DFT results

According to SevenNet-l3i5 (machine-learned potential), a neutral missing carbon atom in ordered Sn0.75Si0.25C (P-43m, #215) (32-atom host supercell, chemical potentials taken from the elemental phases) has an E_form of 0.02 eV.

According to SevenNet-0 (machine-learned potential), a neutral missing silicon atom (next to 3 Co, 1 Ni and 6 Si) in Co3NiSi8 (Pmmm, #47) (24-atom host supercell, chemical potentials taken from the elemental phases) has an E_form of 1.13 eV.

According to DFT-PBEsol, the (11-20) surface of MgReN2 (P63/mmc) (4.3 Å film) has an E_surf of 1.96 J/m².

At the DFT-PBE level, Pt12PdAu2 (C2/m) shows an average distance d_avg from Pd to the 12 nearest atoms of 2.834 Å and an average distance d_avg from Au to the 12 nearest atoms of 2.838 Å.

According to DFT-PBE, Al3GaSb2Bi2 (C2) has an energy relative to the composition-weighted average of Ga2SbBi and Al2SbBi in their I-42d forms of 3.098 meV per atom.

According to PET-OMAD-S+D3(BJ) (machine-learned potential), a (0001)-oriented surface of β-trisilicon tetranitride (P63/m, #176) (7.3-Å-thick slab) has an E_surf of 3.21 J/m². In the lab, Si3N4 (phase not stated) shows a mean surface energy of 1.8 J/m² (clean powder surface).

According to DFT-PBEsol, a (10-10)-oriented surface of W2Ta (P-3m1, #164) (7.9-Å-thick slab) has a theoretical band-gap energy of 0.00 eV.

According to DFT (LDA), a sheet of GeSb2S2Te2 (R3m) (1 layer) (remark: doubtful: it includes the strain energy of another functional's geometry) has a formation energy per atom of -0.16 eV per atom.

According to PET-MAD-S 1.6 (machine-learned potential), the (001) surface of MnP-type PtGe (Pnma) (12.1 Å film) has an E_surf of 1.15 J/m².

At the PET-MAD-S 1.6 (machine-learned potential) level, ordered PtGe0.5Si0.5 (Pmma, #51) shows a mean atomic volume of 15.4 Å³/atom.

According to DFT-PBEsol, a neutral missing titanium atom in FeB-type titanium monosilicide (32-atom simulation cell) has a mean radial shift ⟨Δr⟩ of the defect's first neighbours (negative if inward) of -0.095 Å and a largest atomic shift in the host crystal of 0.134 Å.

At the DFT-HSE06 level, a (11-20)-oriented surface of PbCdSSe (R3m, #160) (8.3-Å-thick slab) shows a theoretical band-gap energy of 2.42 eV.